reaction Ru(dmbd)(CO)3* + O* → Ru(CO)3* + CH3C(CH2)C(CH2)(CH3)O* on Ru(0001) precovered with 7.5 O per nm², 1.59 nm² cell, dmbd: 2,3-dimethylbutadiene / harmonic transition-state theory on rev-vdW-DF2 (remark: this method missed its lab check on clean surfaces' barriers; an adsorbed state may be short-lived; the barrier may be too high, as the path starts above the reactants' lowest state; only an estimate, as no saddle converged; may be too fast, as any rise to the separated fragments isn't counted) / log10 of the forward rate constant in s⁻¹ (200 °C, per site at unit coverages) -15.8 / log10 of the forward rate constant in s⁻¹ (300 °C, per site at unit coverages) -10.7 / log10 of the forward rate constant in s⁻¹ (400 °C, per site at unit coverages) -7.1
aqueous [Zn(CH₂N₅)₂(H₂O)₄] complex, octahedral, singlet, ligand bound by 2 ring N; ligand, in any protonation state: 5-aminotetrazolate / B3LYP-D4/C-PCM with no outer waters / O-H bond length of the most positive H 0.971 Å / zero-point energy 540.5 kJ/mol / coordination number of Zn 6
single Ag_Mo defect on a site 4.0 Å under the stepped (321) surface of Mo / rev-vdW-DF2 / height of Ag above the clean surface's top atoms -3.98 Å / displacement of Ag from the lattice site 0.02 Å / distance from Ag to the nearest Mo 2.77 Å / Bader charge of Ag -0.58 e / largest displacement of a host atom 0.10 Å
gas-phase electron-impact dissociative ionization e + TeBr₂ → TeBr⁺ + Br + 2e / B2GP-PLYP-D3(BJ)//ωB97X-D3(BJ) (remark: not checked against measurements) / thermochemical threshold energy at 0 K 10.64 eV
amorphous SiO₂ (4.1 OH/nm²), etch step (*O)3Si(OH) + H2O(g) → (*O)2Si(OH)2 + *OH (H2O breaking the Si-O back bond), starting geometry around one Si atom: Si-O bonds of 1.59, 1.61, 1.64 and 1.65 Å, in a cell of 1.45 nm² / transition-state theory on rev-vdW-DF2//r2SCAN+rVV10 (remark: r2SCAN+rVV10 missed its lab check on barriers; a higher saddle may lie on the way; one patch of a glass that a learned potential made; one site of one small amorphous model; the surface is metastable, as it has a lower form) / log10 of the rate of crossing the barrier in s⁻¹ (from the gas at 1 Torr, per free site, 250 °C) -6.9 / log10 of the rate of crossing the barrier in s⁻¹ (from the gas at 1 Torr, per free site, 600 °C) -3.4 / log10 of the rate constant of crossing the barrier in s⁻¹ (from the adsorbed state, 25 °C) -13.4 / log10 of the rate constant of crossing the barrier in s⁻¹ (from the adsorbed state, 250 °C) -2.2 / log10 of the rate constant of crossing the barrier in s⁻¹ (from the adsorbed state, 600 °C) 3.6
gas-phase dissociative electron attachment e⁻ + SiH3Et → SiH3⁻ + C2H5 / ωB97M-V//ωB97X-D3(BJ) (remark: not checked against measurements) / thermochemical threshold energy at 0 K 2.18 eV
cyclo[C(CH₂CH₃)(SiCl₃)CHCHCHCH]* → EtCp* + SiCl₃* on Si-terminated NiSi₂(111) / RPBE//rev-vdW-DF2 (remark: the reactant is unbound in this method, so this means little) / activation barrier from the adsorbed reactant 1.20 eV
pair of neutral K and Ti atoms in vacuum, head-on impact, CM-frame energies, lowest electronic state obtained / scalar-relativistic LDA (remark: not checked against measurements) / distance of closest approach (at 1 eV) 1.949 Å / distance of closest approach (at 3 eV) 1.759 Å / distance of closest approach (at 10 eV) 1.508 Å / distance of closest approach (at 30 eV) 1.246 Å / distance of closest approach (at 100 eV) 0.941 Å / distance of closest approach (at 300 eV) 0.712 Å
amorphous InGaZnO4 (cooled at 270 K/ps), Ga atom (bonded to 4 O at 1.77 to 1.89 Å), defect-free, quenched sample 3 / HSE06 on r2SCAN geometries (remark: such values missed their lab check; a learned potential made the glass) / quadrupole coupling C_Q of ⁷¹Ga -25.1 MHz
gallium nitride (GaN), Ir at an interstitial site (Irᵢ), total magnetic moment 0 μB for q = +3 and 1 μB for q = +2, metastable configuration at q = +2 / r2SCAN (remark: one charge is never the lowest (negative U); such energies were too low in their lab check) / vertical emission energy if radiative (electron capture at charge +3) 0.32 eV / vertical photoionization energy (electron release from charge +2) 2.29 eV / vertical emission energy if radiative (hole capture at charge +2) 0.08 eV / vertical photoionization energy (hole release from charge +3) 2.04 eV
interstitial O near the interface of amorphous HfO2 on amorphous In3GaZn2O8, 1.8 Å into the amorphous In3GaZn2O8 from interface 1, bonded to 1 Hf + 1 In + 1 O at charge +2, bonded to 2 Hf + 1 Zn at charge -2 / HISS (remark: one site in one model; the glass itself may hold the carrier; its depth differs with its charge; the same calculation in HSE06 missed its lab check) / transition level above valence band of amorphous In3GaZn2O8 (+1/0) 0.57 eV
zinc-blende SiGe in F-43m, vacancy of Ge, an ordered alloy, charge -2, spin 1, about D2d symmetry, nucleus: Si with 4 Ge at 2.40 to 2.41 Å, 4.19 Å from the atom with the most spin, mean of 8 alike / PBEsol on HSE06 geometries (remark: a lower, rearranged state exists; the state is in doubt) / net spin on the atom (in its Voronoi cell) 0.018 electrons
dissociation of adsorbed CHNHC into adsorbed CHNC and H on Ir(111) / rev-vdW-DF2 (remark: not checked against measurements) / reaction energy (each species adsorbed separately) 0.27 eV
amorphous Al2O3 with 7.2 OH per nm², reaction C2H5S* + H* → EtSH at a full inhibitor layer of ethanethiol (bound by EtSH + OH* → C2H5S* + H2O; 4.5 per nm²), 1.11 nm² cell / HSE06-D3(BJ)//r2SCAN+rVV10 (remark: r2SCAN+rVV10 missed its lab check on layers' densities and losses; one patch of a glass that a learned potential made; the slab has a lower form) / reaction energy (to the adsorbed products) 0.77 eV / reaction energy (to the separated products) 1.92 eV / desorption energy of the gaseous product 1.15 eV
the gas-phase reaction Al(CH3CH(CH2)CH3)2F → AlF + CH3CH(CH3)CH2CH2CH(CH3)CH3 / r2SCAN+rVV10//PBE0-D3(BJ) (remark: not checked against measurements) / reaction enthalpy at 298 K 101.1 kJ/mol
(2×1) Si(100) with F on every dimer atom, one each, etch step F2(g) → F (on a further Si) + F (on the site's own Si and its neighbour Si), with the surface's Si-Si parted (the first reaction of F2 near the Si-O back bond of (*O)(*Si)(*SiF)SiF; O inserted in one of its back bonds), lateral cell area of 1.18 nm² / r2SCAN+rVV10 / F-F distance at the transition state (a bond that the reaction breaks) 1.41 Å / lower bound on the transition state's imaginary frequency 36 cm-1
PdSi in Pnma, Pd vacancy / RPBE + transition-state theory with r2SCAN vibrations (remark: the same calculation in r2SCAN missed its lab check on diffusion in compounds; a lower path may exist) / log10 of the defect's own diffusion coefficient in cm²/s at 300 °C (along a) -18.4
rutile TiO₂(110) after chlorination to a terminal Cl density of 2.6/nm² and a bridging Cl density of 2.6/nm², etch step *TiCl2 + *O + HF(g) + H2O(g) → *TiCl2-F + *O-H + H2O(g) (HF splitting its H-F bond over TiCl2 and O, with H2O as the proton's relay), site with one Ti initially coordinated to four O (1.83, 1.84, 1.96, 2.01 Å) and two Cl (2.47, 2.50 Å), 1.15 nm² surface cell / ωB97M-V//r2SCAN+rVV10 (remark: not checked against measurements; a barrierless path may exist; a higher saddle may lie on the way; includes the strain of a crowded layer; sensitive to the slab's thickness; the barrier may be largely the molecule's release from another site; the saddle covers only a later part of the step) / activation barrier (from the adsorbed state) 1.16 eV / transition-state energy (relative to the separated reactants) -1.05 eV
gas-phase reaction MoCpH(CO)3 + NH3 → MoCp(NH2)(CO)3 + H2 / PBE0-D3(BJ) (remark: not checked against measurements; the barrier from the reactants' complex may be much higher) / activation enthalpy at 298 K (one step, from separated reactants) 274.8 kJ/mol / activation entropy at 298 K and 1 bar (one step, from separated reactants) -151 J/(mol K)
Ni2Si in Pnma, (102) surface, outer planes as cut: Ni2/Ni/Ni/Si at depths of 0.0/0.5/0.9/1.1 Å, axes: 5.0 × 3.7 × 7.0 Å / RPBE//rev-vdW-DF2 (remark: not checked against measurements) / surface energy 1.72 J/m²
Lu₅Tl₃ in P6₃/mcm, DFT-r2SCAN optimised crystal structure / PBEsol + Boltzmann transport with a constant relaxation time (remark: the same calculation in r2SCAN missed its lab check on Hall coefficients for a constant mean free path; the mean Hall coefficient's sign depends on the scattering that is assumed) / ordinary weak-field Hall coefficient at 295 K (negative if electron-like) (field along a) -7.98 ×10⁻¹⁰ m³/C / ordinary weak-field Hall coefficient at 295 K (negative if electron-like) (field along c) 4.82 ×10⁻¹⁰ m³/C / ordinary weak-field Hall coefficient at 295 K (negative if electron-like) (averaged over directions) -3.71 ×10⁻¹⁰ m³/C
F_Pt defect 2.3 Å below the Pt(111) surface / rev-vdW-DF2 / height of F above the clean surface's top atoms -2.45 Å / displacement of F from the lattice site 0.15 Å / distance from F to the nearest Pt 2.66 Å / Bader charge of F -0.64 e / largest displacement of a host atom 0.11 Å
O at the asymmetric 35.4° grain boundary (1 -4 1)/(-11 -4 5) (Σ27) in fcc Cu, lowest-energy configuration from the search, coverage 4.92 nm⁻² / r2SCAN (remark: the solute changed the boundary's structure; a lower structure may exist) / shortest O-Cu distance 1.95 Å / mean Bader charge of the O solute atoms -1.11 e / mean Voronoi volume of the O solute atoms 9.8 Å³
the gas-phase dissociation acnac → CH3CCHC(O)CH3 + NMe, parent molecule: the neutral radical of the 4-methylamino-3-penten-2-onato ligand / PBE0-D3(BJ)//ωB97X-D3(BJ) (remark: not checked against measurements) / bond dissociation energy at 0 K 4.01 eV
HNEt2 adsorbed on hydroxylated monoclinic HfO2(-111), with 2.3 terminal OH and 2.3 bridging OH per nm², 0.76 intact molecules per nm² / r2SCAN+rVV10 (remark: not checked against measurements) / adsorption energy (negative if bound) -1.53 eV
β-gallium oxide in C2/m, Ni incorporated on the Ga sublattice (Ni_{Ga}), Ga site, CN = 6 (O), d_avg = 2.00 Å, M = 0 μB (q = +1), 1 μB (q = 0) / HSE06 / transition level above valence band (+1/0) 1.04 eV / transition level below conduction band (+1/0) 3.17 eV
slab model of the monoclinic ZrO₂ (1̄01) surface (P21/c, free-standing, 8 cation layers), 2 H₂O adsorbed on each surface per 35 Å² cell / r2SCAN+rVV10 (remark: not checked against measurements) / spacing between cation layers 1 and 2 (counted from the surface, mean of both faces) 1.901 Å / spacing between cation layers 2 and 3 (counted from the surface, mean of both faces) 2.021 Å / spacing between cation layers 3 and 4 (counted from the surface, mean of both faces) 1.986 Å / spacing between cation layers 4 and 5 (counted from the surface, mean of both faces) 1.982 Å
hexagonal lanthanum oxide, N at an interstitial site (Nᵢ) / HSE06 / distance from the N atom to its nearest neighbour, O (charge +3) 1.25 Å / distance from the N atom to its nearest neighbour, O (charge +2) 1.36 Å / distance from the N atom to its nearest neighbour, O (charge +1) 1.25 Å / distance from the N atom to its nearest neighbour, O (charge 0) 1.34 Å / distance from the N atom to its nearest neighbour, O (charge -1) 1.40 Å
the fcc Rh(111) / 2 atomic planes of rock-salt TiN(001) / fcc Rh(111) junction, listed from the bottom up, matched at 16:11:16 surface cells, strained by up to 1.6%, each crystal's close-packed rows turned from the last one's by 4° then 4°, the two leads aligned / r2SCAN (remark: an idealized interface) / interlayer spacing (between the TiN and the upper Rh) 2.29 Å / shortest N-Rh distance (between the TiN and the upper Rh) 2.21 Å / shortest Ti-Rh distance (between the TiN and the upper Rh) 2.36 Å
HfZrO4 in Pc, Fe migration by the interstitial mechanism, an ordered alloy, path: the lowest for long-range travel along one line, charge +3 / r2SCAN (remark: a change of spin could lower the barrier; not checked against measurements) / migration barrier 3.21 eV
anion dissociation (VCl₃(SH)⁻ → VCl₂(SH) + Cl⁻, gas phase) / ωB97M-V//ωB97X-D3(BJ) (remark: not checked against measurements; unsure, as CCSD(T) disagrees) / dissociation energy at 0 K 3.33 eV
H interstitial near the amorphous Al₂O₃/amorphous In₃GaZn₂O₈ interface, d = 0.5 Å from interface 2 into a-Al₂O₃, bonding: 1 O (q = +1), 1 In + 1 Zn (q = -1) / HSE06 (remark: one site in one model; this method missed its lab check) / isotropic H-1 hyperfine coupling of the atom with the most spin (charge state 0) 875.5 MHz